Calculated properties

* (111) face of bare platinum, ordered monolayer of the phosphonic acid C12H27O3P (R-PO(OH)2 → RPO3H* + ½ H2, R = dodecyl), grafting density 3.75 molecules/nm², 1 per simulation cell: r2SCAN+rVV10 on rev-vdW-DF2 geometries (remark: this kind of calculation missed its lab check; such changes were mostly too negative) work function shift relative to the uncoated surface -1.77 eV
* corundum (Al2O3), (C_Al + La_Al) complex, charge -2, spin 1/2, about C1 symmetry, nucleus: La with 10 O at 2.13 to 3.09 Å and 1 C at 2.78 Å, part of the defect, 2.78 Å from the atom with the most spin: HSE (remark: the isotropic part lacks core polarization) isotropic part of the ¹³⁹La hyperfine tensor -8.91 MHz, ¹³⁹La dipolar hyperfine term A_dip (A∥ = A_iso + 2A_dip) 1.90 MHz
* NH2-functionalized reconstructed α-cristobalite SiO2(101) after replacing 4.9 NH2 per square nanometre with F, reaction NH2(surface) + HF(g) → F(surface) + NH3(g), 1.63 nm² surface cell: r2SCAN+rVV10 (remark: not checked against measurements; a rebuilt layer, which a real surface needn't reach; the surface is metastable, as it has a lower form) mean differential reaction energy over the range from zero to this coverage -0.82 eV, average ΔE of reaction over the coverage range from 3.7 per nm² to the present coverage -0.77 eV
* Cl-covered monoclinic HfO2(-111), 9.2 Cl atoms/nm², ligand transfer Cl* + Hacac → acac* + HCl, which hands acac to a top Hf atom (originally bonded to 4 O and 3 Cl), 1.31 nm² surface cell: r2SCAN+rVV10 (remark: not checked against measurements; a far lower form of the product probably exists; includes the strain of a crowded layer) ΔE_rxn (separated reactants → separated products) 0.29 eV, reaction energy before product desorption, relative to the separated reactants -0.08 eV, desorption energy of the product molecule 0.37 eV
* NbN [P-6m2], Ni diffusion by exchange with a vacancy, at a Nb lattice site with a paired Nb vacancy, rich limits bounded by the pure elements or by spontaneously forming vacancies, no competing compounds included: PBEsol on r2SCAN geometries (remark: the same calculation in r2SCAN missed its lab check; diffusion in real samples may be far faster) Q with thermal equilibrium vacancies (Nb-rich limit) 5.99 eV, Q with thermal equilibrium vacancies (N-rich limit) 3.32 eV
* HfSiO4 [I41/amd], B on Si's site next to a vacancy of O, charge +1, Cs symmetry, local vibrational mode: the 3rd highest of 3, in a phonon gap: r²SCAN (remark: its lab check passed, but had no case like this) harmonic frequency 731 cm-1, harmonic wavenumber ν̃ after ¹¹B → ¹⁰B isotope substitution of the defect boron atom 757 cm-1
* a shorted capacitor of wurtzite AlN (0001) between Pt(111) electrodes, 8 cation planes thick, fcc Pt strained to fit the film, abrupt single-domain model, with 1/3 H added for each outermost cation at its top interface, polarized away from the top interface: LDA on r2SCAN+rVV10 geometries (remark: not checked against measurements; an electrode reconstructed) internal electric field along the film normal (positive along the polarization) 0.3 MV/cm
* AuAl2 [Fm-3m], Os migration by the vacancy mechanism, on Al's site, paired with a vacancy of Al: optB86b-vdW on r2SCAN geometries (remark: not checked against measurements) solute–vacancy binding enthalpy at 0 K (positive when the pair is bound) 1.71 eV